Computed values

According to r2SCAN, a neutral O interstitial in MnSn4 in Fmmm (30-atom cell, Mn-rich) (remark: doubtful: it includes the strain energy of another functional's geometry) has a defect formation energy of -0.45 eV. At the r2SCAN+SOC level, neutral C at an interstitial site in trigonal Y3IrAl3SnGe in P3 (27 atoms per supercell, pure elements as reference) (remark: doubtful: it includes the strain energy of another functional's geometry) shows a defect formation energy of 1.41 eV. At the GAM level, a neutral Ge-on-Mg antisite in Mg3NiIn3Ge2 in P31m (27-atom cell, from the pure elements) (remark: doubtful: it includes the strain energy of another functional's geometry) shows a defect formation energy of 0.28 eV. At the HSE06 level, a neutral Cu-on-Al antisite in ScCu9Al2 in C2/m (36-atom cell, from the pure elements) (remark: doubtful: it includes the strain energy of another functional's geometry) shows a defect formation energy of 0.68 eV. According to r2SCAN, a neutral O vacancy defect (4-fold site) in rhombohedral KVS2O8 in R-3 (36 atoms per supercell, pure elements as reference) (remark: doubtful: it includes the strain energy of another functional's geometry) has a defect formation energy of 2.73 eV. At the PET-OMat-S (machine-learned potential) level, a neutral Al vacancy (next to 1 As and 3 Sb) in In3Al3As5Sb in P3m1 (36-atom cell, from the pure elements) shows a defect formation energy of 2.32 eV. According to HSE06, a neutral N vacancy defect (next to 1 In, 1 Sc and 4 Y) in orthorhombic Y2ScInN4 in Cmmm (32 atoms per supercell, pure elements as reference) (remark: doubtful: it includes the strain energy of another functional's geometry) has a defect formation energy of 3.41 eV. At the r2SCAN level, a neutral Al-on-Ti antisite in tetragonal Ti2MoAl in P4/mmm (32 atoms per supercell, pure elements as reference) shows a defect formation energy of 0.44 eV. According to rev-vdW-DF2, a neutral Al-on-As antisite in InAlPAs in P-4m2 (32-atom cell, from the pure elements) has a defect formation energy of 2.53 eV. According to PET-OMAD-S (machine-learned potential), a neutral In vacancy (site 1 of 2) in Pd12In3Sn in P4/mmm (32-atom cell, from the pure elements) has a defect formation energy of 3.59 eV. At the SCAN+rVV10 level, a neutral Ti vacancy defect (site 1 of 2) in hexagonal Ti4InGeC2 in P-6m2 (32 atoms per supercell, pure elements as reference) (remark: doubtful: it includes the strain energy of another functional's geometry) shows a defect formation energy of 4.89 eV. At the HSE06 level, a neutral Nb vacancy defect in tetragonal NbPd9Al2 in P4/mmm (48 atoms per supercell, pure elements as reference) (remark: doubtful: it includes the strain energy of another functional's geometry) shows a defect formation energy of 2.83 eV. According to r2SCAN, a neutral Sr vacancy defect (site 1 of 5) in monoclinic Sr5Ca3Si4 in Pm (24 atoms per supercell, pure elements as reference) has a defect formation energy of 3.03 eV. At the PBEsol level, a neutral Al-on-Ga antisite in tetragonal In2GaAl2N5 in I-4m2 (50 atoms per supercell, pure elements as reference) shows a defect formation energy of -1.65 eV. At the r2SCAN+SOC level, a neutral Zn vacancy defect (site 2 of 6) in monoclinic Zn8SeTe7 in Cm (32 atoms per supercell, pure elements as reference) (remark: doubtful: it includes the strain energy of another functional's geometry) shows a defect formation energy of 2.29 eV. At the r2SCAN level, neutral C at an interstitial site in rhombohedral AuSn3Te4 in R3m (32 atoms per supercell, pure elements as reference) shows a defect formation energy of 4.10 eV. At the SevenNet-0 (machine-learned potential) level, a neutral Ag vacancy (site 5 of 5) in Au3Ag12In in P4/mmm (32-atom cell, from the pure elements) shows a defect formation energy of 0.46 eV. At the PET-OMat-S (machine-learned potential) level, a neutral Ge vacancy (site 2 of 3) in ZrNi6Ge6 in P-31m (39-atom cell, from the pure elements) shows a defect formation energy of 1.12 eV. At the r2SCAN+D3(BJ)-ATM level, a neutral O vacancy defect (site 1 of 4) in monoclinic Hf3WO8 in P2 (24 atoms per supercell, pure elements as reference) (remark: doubtful: it includes the strain energy of another functional's geometry) shows a defect formation energy of 5.67 eV. At the optPBE-vdW level, a neutral Sb vacancy defect in hexagonal Ti6CSb2 in P-62m (27 atoms per supercell, pure elements as reference) (remark: doubtful: it includes the strain energy of another functional's geometry) shows a defect formation energy of 2.93 eV. According to PBEsol, a neutral O vacancy defect (site 1 of 3) in orthorhombic RuIr3O8 in Immm (24 atoms per supercell, pure elements as reference) has a defect formation energy of 3.69 eV. At the HSE06 level, a neutral Al vacancy defect (site 1 of 2) in hexagonal YNi2Al3 in P6/mmm (36 atoms per supercell, pure elements as reference) (remark: doubtful: it includes the strain energy of another functional's geometry) shows a defect formation energy of 3.01 eV. At the TM level, a neutral Bi vacancy defect (site 2 of 5) in triclinic Bi5SbS4Te5 in P1 (30 atoms per supercell, pure elements as reference) (remark: doubtful: it includes the strain energy of another functional's geometry) shows a defect formation energy of 1.76 eV. At the mBEEF level, a neutral Cs vacancy defect (7-fold site) in orthorhombic Cs2AgCl in Cmcm (40 atoms per supercell, pure elements as reference) (remark: doubtful: it includes the strain energy of another functional's geometry) shows a defect formation energy of 1.04 eV.